Calculated properties

Crystal & Symmetry & Method & Barrier height for polarisation switching, upper bound [meV/atom] \\
\hline
NH$_{4}$V(NH$_{3}$)O(PO$_{4}$) & No. 4 & r2SCAN+U+rVV10 & 123 \\